Simulation summary

Formula & Space group & System & Functional & Calculated minimum direct band gap [eV] \\
\hline
InGaAlP3 & P3m1 & on the lattice of InGaAlAs3 & HSE & 1.002 \\
InSe & - & atomically thin sheet, +4.8% biaxial strain in its plane & HSE & 1.457 \\